tetragonal Pd₂FeAu [P4/mmm, tetragonal]; PET-OMat-S (machine-learned potential); bulk modulus K 141 GPa
TaV3S4Se4 [P3m1]; r²SCAN+D3(BJ) (remark: doubtful); bulk modulus K 47 GPa